Crystal & Space group & System & Theory & Remark & Surface energy γ [J/m^2] \\
\hline
(100)-oriented LaRhPdP₂ surface & P4/nmm & d_slab = 4.2 Å & PET-OMAD-S (machine-learned potential) & - & 1.08 \\
(100)-oriented Cu2Sb-type manganese aluminum germanide surface & P4/nmm & d_slab = 7.7 Å & GGA-PBEsol & - & 1.64 \\
(101̄0)-oriented Mg₆PtAg₂ surface & P3̄m1 & d_slab = 12.2 Å & HSE06 & doubtful: it includes the strain energy of another functional's geometry & 0.90 \\
(010)-oriented La₃NPSb surface & P2₁/m & d_slab = 12.9 Å & r2SCAN+SOC & doubtful: it includes the strain energy of another functional's geometry & 1.00 \\